Computed values

Task: estimate the r2SCAN meta-GGA result for rhombohedral SnSiGe$_2$ [R3m, rhombohedral].
Answer: electronic density of states near the Fermi level (within about 0.2 eV) 0.021 states/eV per atom

Task: estimate the PBEsol+D3(BJ) result for monoclinic CsAuClF$_2$ [C2/m, monoclinic].
Answer: volume 24.9 A^3/atom

Task: estimate the SevenNet-l3i5 (machine-learned potential) result for RbNbSe3 [Cmc21].
Answer: lowest ω$_{opt}$(Γ) (< 0 if imaginary) 10.29 cm^-1

Task: estimate the GGA-PBEsol result for tetragonal Cd$_2$YSnN [P4/mmm, tetragonal].
Answer: mass density 7.487 g/cc, mean NN distance 2.502 Å, lattice parameter a 4.613 Å, cell length c 4.652 Å and mean Cd-site bond distance (CN = 2) 2.307 Å

Task: estimate the non-SCC DFTB (tight binding) result for tetragonal silica [I-42d, tetragonal] (+3% uniaxial strain along [110], other dimensions held).
Answer: energy difference ΔE with respect to the unstrained lattice 2.227 meV atom⁻¹ and uniaxial stress (+ tensile, − compressive) 1.688 GPa

Task: estimate the GGA-PBEsol result for rhombohedral BaMg$_2$As$_2$O$_8$ [R-3, rhombohedral].
Answer: elastic tensor component C$_{13}$ 33.58 GPa, elastic tensor component C$_{33}$ 52.54 GPa, elastic tensor component C$_{44}$ 42.19 GPa, isotropic Poisson ratio (VRH) 0.213, v$_L$ (polycrystal) 5.112 km/s and aggregate shear-wave velocity V$_S$ 3.088 km/s

Q: What does PET-OMAD-S (machine-learned potential) give for Na2HgSiS4 [I-42m] (-3% uniaxial strain along [110])?
A: The volume is 23.6 A^3/atom.

Q: What does r2SCAN meta-GGA give for thortveitite-type scandium pyrogermanate?
A: The mass density is 4.203 g/cc, the mean NN distance is 1.804 Å, the lattice parameter a is 6.568 Å, the lattice parameter b is 8.700 Å, the cell length c is 4.921 Å and the β (conventional cell) is 102.7 °.

Q: What does r2SCAN meta-GGA give for hexagonal WVRh$_6$ [P-6m2, hexagonal]?
A: The e-ph resistivity at room temperature (I ∥ ab) is 16.59 μΩ cm, the e-ph resistivity at room temperature (I ∥ c) is 14.66 μΩ cm, the electron-phonon coupling parameter is 0.348 and the mean free path of electrons at room temperature is 8.163 nm.

Task: estimate the MACE-MPA-0 (machine-learned potential) result for tetragonal VNi$_8$ [I4/mmm, tetragonal] (remark: without LO-TO splitting).
Answer: maximum zone-center phonon frequency (no LO-TO splitting) 259 cm^-1

Q: What does GGA-PBEsol give for cadmium germanium phosphide chalcopyrite?
A: The elastic tensor component C$_{44}$ is 49.50 GPa, the ω$_{max}$(Γ) of the simulation cell is 377.1 cm^-1, the isotropic Poisson ratio (VRH) is 0.284, the v$_L$ (polycrystal) is 5.151 km/s, the aggregate shear-wave velocity V$_S$ is 2.827 km/s and the Debye temperature derived from elastic moduli is 334.0 K.
In the lab, it shows a Debye temperature of 340 K (chalcopyrite, calorimetric, 0 K value, low-temperature specific heat).

Task: estimate the SevenNet-0 (machine-learned potential) result for Ca2MgO3 [P-3m1].
Answer: polycrystalline shear modulus in the Voigt-Reuss-Hill approximation 67.90 GPa, Young's modulus (Voigt–Reuss–Hill average) 170.8 GPa, elastic tensor component C$_{11}$ 202.8 GPa, elastic tensor component C$_{12}$ 78.76 GPa, elastic tensor component C$_{13}$ 65.95 GPa and elastic tensor component C$_{33}$ 233.1 GPa